First-principles data

DFT-r2SCAN predicts that Cu5AgZn6 (space group Cmmm) has an EFG tensor eigenvalue V_zz for Ag of 2.56 ×10²¹ V/m² and an asymmetry parameter of the electric field gradient at Ag of 0.03. DFT-r2SCAN gives B11 ZrAg (space group P4/nmm) an EFG tensor eigenvalue V_zz for Zr of 5.08 ×10²¹ V/m², an asymmetry parameter of the electric field gradient at Zr of 0.00, a Zr quadrupolar coupling magnitude of 21.6 MHz, a highest zero-field quadrupole resonance frequency of the Zr nuclei of 6.49 MHz, an EFG tensor eigenvalue V_zz for Ag of -4.11 ×10²¹ V/m² and an asymmetry parameter of the electric field gradient at Ag of 0.00. DFT-r2SCAN gives NaGd2F7 (space group R-3m) an EFG tensor eigenvalue V_zz for Na of 0.56 ×10²¹ V/m², an asymmetry parameter of the electric field gradient at Na of 0.00, a Na quadrupolar coupling magnitude of 1.40 MHz, a highest zero-field quadrupole resonance frequency of the Na nuclei of 0.702 MHz, an EFG tensor eigenvalue V_zz for Gd of -16.3 ×10²¹ V/m² and an asymmetry parameter of the electric field gradient at Gd of 0.00. DFT-r2SCAN gives Y3SnN (space group Pm-3m) an EFG tensor eigenvalue V_zz for Y of -17.2 ×10²¹ V/m², an asymmetry parameter of the electric field gradient at Y of 0.00, an EFG tensor eigenvalue V_zz for Sn of 0.00 ×10²¹ V/m² and an EFG tensor eigenvalue V_zz for N of 0.00 ×10²¹ V/m². r2SCAN+U gives NaTlPuF6 (space group P-31c) an EFG tensor eigenvalue V_zz for F of 3.73 ×10²¹ V/m² and an asymmetry parameter of the electric field gradient at F of 0.22. DFT-r2SCAN predicts that La2Ni6ZnGe (space group C2/m) has an EFG tensor eigenvalue V_zz for La of -2.84 ×10²¹ V/m², an asymmetry parameter of the electric field gradient at La of 0.25, a La quadrupolar coupling magnitude of 14.1 MHz, a highest zero-field quadrupole resonance frequency of the La nuclei of 3.01 MHz, an EFG tensor eigenvalue V_zz for Zn of -9.56 ×10²¹ V/m² and an asymmetry parameter of the electric field gradient at Zn of 0.04. r2SCAN+rVV10 predicts that InSiTe3 (space group P-31m) has an EFG tensor eigenvalue V_zz for In of -1.13 ×10²¹ V/m², an asymmetry parameter of the electric field gradient at In of 0.00, an In quadrupolar coupling magnitude of 21.2 MHz, a highest zero-field quadrupole resonance frequency of the In nuclei of 3.53 MHz, an EFG tensor eigenvalue V_zz for Si of -2.73 ×10²¹ V/m² and an asymmetry parameter of the electric field gradient at Si of 0.00. DFT-r2SCAN gives Sr3Au2Zn2P4 (space group P-3m1) an EFG tensor eigenvalue V_zz for Zn of -1.52 ×10²¹ V/m², an asymmetry parameter of the electric field gradient at Zn of 0.00, a Zn quadrupolar coupling magnitude of 4.48 MHz and a highest zero-field quadrupole resonance frequency of the Zn nuclei of 1.35 MHz. DFT-r2SCAN predicts that Li3PrSe3 (space group R-3) has an EFG tensor eigenvalue V_zz for Li of -0.028 ×10²¹ V/m², an asymmetry parameter of the electric field gradient at Li of 0.35, a Li quadrupolar coupling magnitude of 0.027 MHz, a highest zero-field quadrupole resonance frequency of the Li nuclei of 0.014 MHz, an EFG tensor eigenvalue V_zz for Se of 3.34 ×10²¹ V/m² and an asymmetry parameter of the electric field gradient at Se of 0.29. DFT-r2SCAN predicts that K3PO4·7H2O (space group P21) has an EFG tensor eigenvalue V_zz for P of 0.66 ×10²¹ V/m² and an asymmetry parameter of the electric field gradient at P of 0.41. DFT-r2SCAN gives TiMo (space group Imma) an EFG tensor eigenvalue V_zz for Ti of -1.41 ×10²¹ V/m², an asymmetry parameter of the electric field gradient at Ti of 0.13, a Ti quadrupolar coupling magnitude of 8.44 MHz, a highest zero-field quadrupole resonance frequency of the Ti nuclei of 1.80 MHz, an EFG tensor eigenvalue V_zz for Mo of 3.28 ×10²¹ V/m² and an asymmetry parameter of the electric field gradient at Mo of 0.12. DFT-r2SCAN predicts that Ba2Ca3Si7 (space group P-62m) has an EFG tensor eigenvalue V_zz for Ba of -4.06 ×10²¹ V/m², an asymmetry parameter of the electric field gradient at Ba of 0.00, a Ba quadrupolar coupling magnitude of 23.2 MHz, a highest zero-field quadrupole resonance frequency of the Ba nuclei of 11.6 MHz, an EFG tensor eigenvalue V_zz for Ca of 0.36 ×10²¹ V/m² and an asymmetry parameter of the electric field gradient at Ca of 0.75. r2SCAN+U predicts that Cu5O2(SeO3)2Cl2 (space group P21/c) has an EFG tensor eigenvalue V_zz for Se of -37.3 ×10²¹ V/m², an asymmetry parameter of the electric field gradient at Se of 0.13, an EFG tensor eigenvalue V_zz for Cl of 11.1 ×10²¹ V/m², an asymmetry parameter of the electric field gradient at Cl of 0.47, a Cl quadrupolar coupling magnitude of 21.9 MHz and a highest zero-field quadrupole resonance frequency of the Cl nuclei of 11.3 MHz. DFT-r2SCAN gives FeNiAl2 (space group P4/mmm) an EFG tensor eigenvalue V_zz for Fe of 2.55 ×10²¹ V/m², an asymmetry parameter of the electric field gradient at Fe of 0.00, an EFG tensor eigenvalue V_zz for Ni of -1.78 ×10²¹ V/m², an asymmetry parameter of the electric field gradient at Ni of 0.00, a Ni quadrupolar coupling magnitude of 6.99 MHz and a highest zero-field quadrupole resonance frequency of the Ni nuclei of 3.49 MHz. r2SCAN+rVV10 gives K4AtBr3 (space group Cmmm) an EFG tensor eigenvalue V_zz for At of -4.81 ×10²¹ V/m² and an asymmetry parameter of the electric field gradient at At of 0.97. DFT-r2SCAN predicts that MgHf4N5 (space group I4/m) has an EFG tensor eigenvalue V_zz for Mg of -0.22 ×10²¹ V/m², an asymmetry parameter of the electric field gradient at Mg of 0.00, a Mg quadrupolar coupling magnitude of 1.08 MHz, a highest zero-field quadrupole resonance frequency of the Mg nuclei of 0.324 MHz, an EFG tensor eigenvalue V_zz for Hf of 2.96 ×10²¹ V/m² and an asymmetry parameter of the electric field gradient at Hf of 0.52. DFT-r2SCAN gives AgAs2O6 (space group C2/c) an EFG tensor eigenvalue V_zz for Ag of 16.2 ×10²¹ V/m², an asymmetry parameter of the electric field gradient at Ag of 0.23, an EFG tensor eigenvalue V_zz for As of -15.1 ×10²¹ V/m², an asymmetry parameter of the electric field gradient at As of 0.46, an As quadrupolar coupling magnitude of 114 MHz and a highest zero-field quadrupole resonance frequency of the As nuclei of 58.9 MHz. r2SCAN+U gives CoSiF6 (space group R-3) an EFG tensor eigenvalue V_zz for Co of 8.90 ×10²¹ V/m², an asymmetry parameter of the electric field gradient at Co of 0.00, a Co quadrupolar coupling magnitude of 90.4 MHz, a highest zero-field quadrupole resonance frequency of the Co nuclei of 19.4 MHz, an EFG tensor eigenvalue V_zz for Si of -0.107 ×10²¹ V/m² and an asymmetry parameter of the electric field gradient at Si of 0.00. r2SCAN+rVV10 predicts that C18H18ClN3O4 (space group P1) has an EFG tensor eigenvalue V_zz for Cl of 35.1 ×10²¹ V/m², an asymmetry parameter of the electric field gradient at Cl of 0.12, a Cl quadrupolar coupling magnitude of 69.3 MHz and a highest zero-field quadrupole resonance frequency of the Cl nuclei of 34.7 MHz. DFT-r2SCAN predicts that Mg6Rh2Ag (space group P42/mnm) has an EFG tensor eigenvalue V_zz for Rh of -0.52 ×10²¹ V/m², an asymmetry parameter of the electric field gradient at Rh of 0.59, an EFG tensor eigenvalue V_zz for Ag of 5.82 ×10²¹ V/m² and an asymmetry parameter of the electric field gradient at Ag of 0.17. DFT-r2SCAN predicts that KNaPtF6 (space group P312) has an EFG tensor eigenvalue V_zz for K of -0.98 ×10²¹ V/m², an asymmetry parameter of the electric field gradient at K of 0.00, a K quadrupolar coupling magnitude of 1.43 MHz, a highest zero-field quadrupole resonance frequency of the K nuclei of 0.715 MHz, an EFG tensor eigenvalue V_zz for Na of 0.75 ×10²¹ V/m² and an asymmetry parameter of the electric field gradient at Na of 0.00. DFT-r2SCAN predicts that Ca5GeSi2 (space group I4/mcm) has an EFG tensor eigenvalue V_zz for Ge of -1.45 ×10²¹ V/m², an asymmetry parameter of the electric field gradient at Ge of 0.00, a Ge quadrupolar coupling magnitude of 6.89 MHz, a highest zero-field quadrupole resonance frequency of the Ge nuclei of 1.15 MHz, an EFG tensor eigenvalue V_zz for Si of 3.09 ×10²¹ V/m² and an asymmetry parameter of the electric field gradient at Si of 0.42. DFT-r2SCAN gives HfCu3Zn (space group P21/m) an EFG tensor eigenvalue V_zz for Hf of 4.80 ×10²¹ V/m², an asymmetry parameter of the electric field gradient at Hf of 0.46, a Hf quadrupolar coupling magnitude of 392 MHz, a highest zero-field quadrupole resonance frequency of the Hf nuclei of 82.0 MHz, an EFG tensor eigenvalue V_zz for Zn of 1.40 ×10²¹ V/m² and an asymmetry parameter of the electric field gradient at Zn of 0.79. r2SCAN+rVV10 gives Sr8AsP3Br4 (space group R-3m) an EFG tensor eigenvalue V_zz for As of 4.16 ×10²¹ V/m², an asymmetry parameter of the electric field gradient at As of 0.00, an As quadrupolar coupling magnitude of 31.2 MHz, a highest zero-field quadrupole resonance frequency of the As nuclei of 15.6 MHz, an EFG tensor eigenvalue V_zz for P of 1.74 ×10²¹ V/m² and an asymmetry parameter of the electric field gradient at P of 0.16.